At the HSE level, Mn3FeCoPd2Ni in C2/m shows an electronic DOS in a window of about ±0.4 eV centered on the Fermi energy of 0.212 states/eV per atom, a spin polarization near E$_F$ of 17.05 % and a largest local spin magnetic moment μ$_{spin}$ of 4.135 μB.
At the optPBE-vdW level, CsBiN in C2/m shows an electronic DOS in a window of about ±0.4 eV centered on the Fermi energy of 0.613 states/eV per atom.
At the r²SCAN level, a Lu-for-Pd substitution ($\mathrm{Lu_{Pd}}$) (site 1 of 2) in TiAl3-type Pd$_3$In (with 4.17% lutetium) shows an electronic DOS in a window of about ±0.4 eV centered on the Fermi energy of 0.367 states/eV per atom.
According to r2SCAN+rVV10, a Sb-for-Pd substitution ($\mathrm{Sb_{Pd}}$) in B2 PdAl (1 out of 16) has an electronic DOS in a window of about ±0.4 eV centered on the Fermi energy of 0.268 states/eV per atom.
According to rSCAN, Al substituting for Ni (6-fold site) in ScNi5 in P6/mmm (10% Al) has an electronic DOS in a window of about ±0.4 eV centered on the Fermi energy of 0.894 states/eV per atom, a spin polarization near E$_F$ of -25.66 % and a largest local spin magnetic moment μ$_{spin}$ of 0.295 μB.
At the MS-PBEl level, an Ir-for-Ta substitution ($\mathrm{Ir_{Ta}}$) in D022 TaAl$_3$ in I4/mmm (1 out of 9) shows an electronic DOS in a window of about ±0.4 eV centered on the Fermi energy of 0.234 states/eV per atom.
At the r2SCAN+D3(BJ) level, S substituting for P in Ti8C3P2N3 in P-3m1 (25% S) shows an electronic DOS in a window of about ±0.4 eV centered on the Fermi energy of 0.300 states/eV per atom.
At the r²SCAN level, a Hf-for-Zr substitution ($\mathrm{Hf_{Zr}}$) in ZrGe in Pnma (1 out of 16) (remark: doubtful: the average over energy may be far from the value at the Fermi level itself, and can even change the other way) shows an electronic DOS in a window of about ±0.4 eV centered on the Fermi energy of 0.289 states/eV per atom.